At the r²SCAN level, the C-N pair (CGe–NGe) in diamond-cubic Ge (at the measured lattice, charge -3, C1 symmetry, atom: the defect's N, with 1 C and 1 Ge as neighbours) shows a C-N-Ge angle of 145 deg.